Computed values

Crystal, System, Functional, Remark, "Overall reaction energy, from separated reactants to separated products [eV]", "Best-site reaction energy including product desorption, from separated reactants to separated products (best of the sites found) [eV]"
monoclinic HfO2(-111) with hydroxyl coverages of 2.3 OH/nm² (terminal) and 2.3 OH/nm² (bridging), "reaction O-Hf(NEtMe)3* + O → O-HfO(NEtMe)2* + NEtMe (ligand's substitution by a radical; following O-H* + Hf(NEtMe)4 → O-Hf(NEtMe)3* + HNEtMe; the grafted Hf is bonded to two O of the surface), 1.31 nm² surface cell", HSE06-D3(BJ)//r²SCAN+rVV10, not checked against measurements, -2.26, -2.34